{"formula": "CdGa₂SnO₆", "sg": "C2/c, No. 15", "case": "Bi_{Sn} center, 1 in every 4 substituted", "xc": "PET-OMat-S (machine-learned potential)", "energy of substitution [eV]": 2.24}
{"formula": "AuAlS₂", "sg": "P4₂/m, No. 84", "xc": "DFT-PBEsol", "heat of formation [eV/atom]": -0.65}
{"formula": "HfCoGe", "sg": "P4/nmm, No. 129", "case": "neutral v_{Co} center, supercell of 24 atoms", "xc": "DFT-r2SCAN", "electronic DOS in a window of about ±0.4 eV centered on the Fermi energy [states/eV per atom]": 0.593}
{"formula": "Hf₂Ni₂AlSb", "sg": "I4̄2d, No. 122", "case": "(100) facet, 10.5 Å thick layer", "xc": "DFT-r2SCAN", "electron affinity (EA) [eV]": 4.05}